amorphous CaMgSi2O6, reaction Si-O + NH3 → Si-NH2 + H-O of one molecule with one Si-O bond, at one 1.7 Å bond picked for a low transition state, with the attacked Si bonded to 5 O, and the leaving O to 2 Si at an angle of 126° to the bond | r²SCAN+rVV10 (remark: not checked against measurements; a learned potential made the glass; other bonds change too; the search is unsure in glasses with a metal) | energy of the molecule beside the bond before it reacts (relative to the free gas and the empty glass) 0.45 eV
hydroxylated wurtzite ZnO(0001), with 5.6 bridging OH per nm², B atom (bonded to 3 Cl, and to O of the surface) of intact adsorbed BCl3, coverage 0.92 per nm² | r²SCAN+rVV10 (remark: the slab has an unscreened polarization field; at best metastable, as a reacted form is lower; a bond of the surface opens) | shortest bond length B-Cl 1.82 Å | longest bond length B-Cl 2.05 Å | bond length B-O (to the surface) 1.35 Å | height above the adsorbate-free surface's top heavy atom 1.4 Å
a shorted capacitor of polar (Pca21) Hf0.5Zr0.5O2 (001) between N-ended TiN(111) electrodes, 8 cation planes thick, ordered alloy, rock-salt TiN strained to fit the film, abrupt single-domain model, polarization counted from cubic fluorite, with 1 O added for each outermost cation at its top interface, polarized toward the top interface, at the interface that the polarization points toward | r²SCAN+rVV10 (remark: not checked against measurements; an electrode reconstructed; the film reconstructed here) | distance from the film's outermost cations to the electrode's first plane 3.49 Å | buckling of the electrode's first plane 1.32 Å | Bader charge of the nearer half of the electrode 6.67 e/nm² | mean Bader charge of the film's outermost O -1.26 e | greatest height of the film's O beyond its outermost cations 3.74 Å
dissociation of adsorbed SiI3CH3 into adsorbed SiI2CH3 and I on Si/Ti-terminated C54 TiSi2(131) (a < b < c setting) | optB88-vdW//rev-vdW-DF2 (remark: the same calculation in rev-vdW-DF2 missed its lab check; it probably has a faster way to split; further bonds break past the saddle) | energy of the transition state relative to the gas-phase reactant -2.72 eV
rutile (TiO2), substitutional Ir impurity at the Ti site, net magnetization 2 μB (q = +3), 3 μB (q = +2) | r²SCAN + one-dimensional multiphonon theory with HSE06 coupling (remark: the spin is unsure; the carrier changes its orbital on the way; depends on the cell's size; the host also self-traps holes; from an extrapolated curve; other routes probably dominate; such values missed their lab check badly, and real capture can be far faster) | direct multiphonon capture cross-section at 300 K (hole capture at charge +2) 8.3e-22 cm²
RuAl (space group Pm-3m, #221), N-O interstitial pair, CsCl type structure, 108-site supercell, 4.22 Å apart, sharing 1 host neighbour, N beside 2 Al and 4 Ru, O beside 2 Al and 3 Ru | r2SCAN meta-GGA | change in the relaxation volume on pairing 0.2 Å³ | largest displacement of a host atom 0.33 Å | Bader charge of N -1.70 e | shortest N-Al distance 1.82 Å | Bader charge of O -1.43 e | shortest O-Al distance 1.81 Å
Fe atom dissolved interstitially in amorphous Al2O3, charge +3, Fermi level at the gap centre, ⟨lowest-energy site⟩ averaged over the simulation cells | DD-PBE0 on r²SCAN geometries (remark: not checked against measurements; a learned potential made the glass; the glass settled further in some cells) | solution energy (against a free Fe atom) -2.67 eV
HfO2 (space group Pca21, #29), vacancy-Si pair (V(O)–Si(Hf)), charge -3, spin 1/2, on the O site with 3 Hf at a mean 2.10 Å, about C1 symmetry, nucleus: Hf with 6 O at 2.08 to 2.76 Å and 1 Si at 2.59 Å, 2.59 Å from the atom with the most spin | DD-PBE0 on HSE06 geometries (remark: the electron may be partly the host's own) | net spin on the atom (in its Voronoi cell) 0.215 electrons